Simulation summary

According to r²SCAN, Ca<sub>2</sub>ZrO<sub>4</sub> (Pbam, no. 55) has a lattice thermal conductivity along the most conductive direction at 300 K (BTE, r2SCAN) of 13.32 W m⁻¹ K⁻¹.
According to r²SCAN, Fe<sub>5</sub>Ni<sub>3</sub> (P4/mmm, no. 123) has a ρ<sub>calc</sub> of 8.31 g/cc, a formation energy ΔE<sub>cp</sub> relative to the most competing phases of 21 meV atom⁻¹, an E<sub>coh</sub> of 4.72 eV/atom and an electronic density of states at the Fermi level N(E<sub>F</sub>) of 0.65 per eV per atom.
At the HSE06+D3 level, brizziite (sodium antimonate) shows a magnetic moment of 0.0 Bohr magnetons per atom.
According to r2SCAN+rVV10, ThHf<sub>2</sub>N<sub>4</sub> (Cmcm, no. 63) has a shear modulus of 133 GPa and a Young's modulus (Y) of 334 GPa.
According to r2SCAN+rVV10, with independent particles, Ca3Pt2Bi3 (Cmcm) has a k (film, λ = 193 nm) of 2.00, a film refractive index at 193 nm of 1.54 and a layer thickness d (OD = 3, λ = 193 nm) of 54 nm.
At the harmonic phonons (r2SCAN+U, with PBEsol+U's Born charges) level, BaDy<sub>2</sub>CoO<sub>5</sub> (Immm, no. 71) shows a minimum Γ-point optical phonon frequency using r2SCAN with a Hubbard U correction (imaginary modes negative) of -48 cm-1, a highest Γ-point phonon frequency without LO-TO splitting (r2SCAN+U) of 790 cm-1, a min ω<sub>ph</sub>(q) over cell-doubling q (r2SCAN+U, < 0 if imaginary) of 14 cm-1, an imaginary soft-mode frequency from r2SCAN with a Hubbard U correction (most negative value, 0 if none) of -48 cm-1 and a highest r2SCAN+U phonon frequency of 823 cm-1.
According to r2SCANh, Ba<sub>3</sub>Hf<sub>2</sub>O<sub>7</sub> (I4/mmm, no. 139) has a calculated minimum vertical gap between the valence and conduction bands of 5.08 eV, a calculated band gap in the presence of spin-orbit coupling of 4.99 eV, a ρ<sub>calc</sub> of 7.74 g/cc and a formation energy ΔE<sub>cp</sub> relative to the most competing phases of -1 meV atom⁻¹.
At the PBEsol, for the best-conducting or the mean polarisation level, eta-carbide-type Zr<sub>4</sub>Pd<sub>2</sub>O (wavelength: 633, thickness: 10) (remark: above a zero of ε1 at 0.46 eV that is too damped to count) shows a lowest plasmon energy (best-conducting or mean polarization) of 13.74 eV.
At the r²SCAN level, ZrSnO<sub>4</sub> (Cmmm, no. 65) shows an average volume per atom of 13 Å3/atom.
According to r²SCAN, CaPb<sub>3</sub> (110) (Pm-3m, no. 221) has a WF of 3.6 eV.
At the r2SCAN+rVV10 level, MnGa2 (P-1) shows a largest site-resolved magnetic moment of 3.44 Bohr magnetons, a net magnetization of 0.00 T, an absolute DOS spin polarization at E<sub>F</sub> of 0.00 % and an energy of the lowest non-ferromagnetic order relative to the ferromagnetic state of -175 meV per magnetic atom.
When SnSe2 (CdI2 type (C6), P-3m1) is measured, the smallest direct gap is 1.62 eV (direct transition, optical absorption). At the HSE06 level, tin diselenide (P2<sub>1</sub>/c, no. 14) shows a calculated minimum vertical gap between the valence and conduction bands of 2.33 eV.
At the HSE06, on the structure from r2SCAN level, K2WO4 (C2/m) shows an electronic contribution to the relative permittivity at the HSE06 level of 2.48.
At the r²SCAN level, CdIn<sub>4</sub>I<sub>6</sub> (314) (P4/mnc, no. 128) (remark: perhaps lowered by a distortion) shows a surface energy of 0.1 J m⁻².
At the r2SCANh level, PbTi<sub>2</sub>O<sub>6</sub> (C2/m, no. 12) shows a low-frequency dielectric constant of 31.
According to PBEsol, Li<sub>2</sub>PtIn (110) (F-43m, no. 216) has a WF of 3.9 eV.